Simulation summary

Sc5IrGa4 (P4/mmm) by r²SCAN → closest Sc–Ir contact distance 2.80 Å, closest Sc–Ga contact distance 2.88 Å
ScZr2Ni3Al3 (Amm2) by r²SCAN → shear modulus G 60.9 GPa, Young's modulus E 159 GPa, negative ratio of transverse to axial strain 0.31, density 5.66 g/cm^3, inverse volume compressibility 137 GPa, universal elastic anisotropy index 2.3
SrSn2I6 (C2/m) by r2SCAN+rVV10 shifted to the HSE06 gap → direct absorption onset at α = 1 μm⁻¹ 2.91 eV, computed absorption onset relative to the band gap 0.08 eV, direct absorption onset at α = 10 μm⁻¹ 3.44 eV, α_direct at λ = 589 nm 0.00 per μm, ideal solar cell efficiency for a 0.5 μm thick absorber with direct absorption only 5.4 %
Mn2VO6 (P42/mnm) by r2SCAN+U → bulk modulus B 239 GPa